First-principles data

With HSE06, we obtain for Ti3Sn (I4/mmm) a density of states N(E) averaged over approximately EF ± 0.2 eV of 0.767 states/eV per atom and a mean Fermi speed of 3.020 10⁵ m/s.

Calculations on a (11-20) film of In1 N1 Ti2 (about 9 Å thick (on the ordered crystal's own axes)) with r²SCAN yield a density of states N(E) averaged over approximately EF ± 0.2 eV of 0.535 states/eV per atom.

Calculations on La1 Pt1 (Fm-3m, No. 225) with GGA-PBEsol yield a density of states N(E) averaged over approximately EF ± 0.2 eV of 0.501 states/eV per atom and a mean Fermi speed of 7.243 10⁵ m/s.

With MS-B86bl, we obtain for the (10-10) surface of Sn1 Zr2 (P63/mmc, No. 194) (8.7 Å film) a density of states N(E) averaged over approximately EF ± 0.2 eV of 0.937 states/eV per atom.

Calculations on Mo2 Nb3 W1 (Cm, No. 8) with r2SCAN+SOC yield a density of states N(E) averaged over approximately EF ± 0.2 eV of 0.605 states/eV per atom.

Calculations on the (110) surface of Nb3 Ti3 Zr1 (P21/m, No. 11) (7.7 Å film) with r²SCAN yield a density of states N(E) averaged over approximately EF ± 0.2 eV of 1.298 states/eV per atom.

With optPBE-vdW, we obtain for the (001) surface of Co1 Mo5 Ta6 (Immm, No. 71) (13.5 Å film) a density of states N(E) averaged over approximately EF ± 0.2 eV of 0.851 states/eV per atom.

Calculations on the (10-10) surface of Co3 Ge1 Hf2 (P63/mmc, No. 194) (8.6 Å film) with GGA-PBEsol yield a density of states N(E) averaged over approximately EF ± 0.2 eV of 1.020 states/eV per atom.

Calculations on the (110) surface of Ag2 Ta3 (I4/mmm, No. 139) (9.5 Å film) with r²SCAN yield a density of states N(E) averaged over approximately EF ± 0.2 eV of 0.592 states/eV per atom.

With rev-vdW-DF2, we obtain for Al1 Pt5 (P-62m, No. 189) a density of states N(E) averaged over approximately EF ± 0.2 eV of 0.956 states/eV per atom.

Calculations on the (100) surface of Ge1 Ir1 (Pnma, No. 62) (13.9 Å film) with r2SCAN+D3(BJ) yield a density of states N(E) averaged over approximately EF ± 0.2 eV of 0.510 states/eV per atom.

With r²SCAN, we obtain for the (100) surface of Sc4TiN4 (I4/m) (3.5 Å film) a density of states N(E) averaged over approximately EF ± 0.2 eV of 0.611 states/eV per atom.

With r²SCAN, we obtain for As2 Ga1 Y6 (P-62m, No. 189) a density of states N(E) averaged over approximately EF ± 0.2 eV of 1.274 states/eV per atom.

Calculations on the (100) surface of Ga2 Hf2 W1 (P4/mbm, No. 127) (3.4 Å film) with GGA-PBEsol yield a density of states N(E) averaged over approximately EF ± 0.2 eV of 1.130 states/eV per atom.

Calculations on CdCoOS (P4/nmm) with GGA-PBEsol yield a density of states N(E) averaged over approximately EF ± 0.2 eV of 0.626 states/eV per atom, a degree of spin polarisation around EF of -24.88 %, an isotropic shear modulus μ (Hill approximation) of 17.04 GPa, a VRH-averaged elastic modulus E of 48.17 GPa, a C11 of 242.3 GPa and a C12 of 121.2 GPa.

With HSE06, we obtain for the (10-11) surface of Mo2Al (P-3m1) (4.4 Å film) a density of states N(E) averaged over approximately EF ± 0.2 eV of 0.671 states/eV per atom.